First-principles data

According to transition-state theory on optB88-vdW//r2SCAN+rVV10, the reaction [C5H4N]* + Mo(CO)6 → [C5H4N]Mo(CO)5* + CO at a full inhibitor layer of pyridine (bound by pyridine → C5H4N* + ½ H2; 4.5 per nm²), less one molecule per cell, on bare TiN(100) (1.78 nm² cell, gas at 10 Pa) (remark: not checked against measurements; from a constrained structure, not a true saddle; its electronic state is in doubt; with estimated vibrations) has a log10 of the rate constant from the adsorbed state in s⁻¹ at 250 °C of -29.2.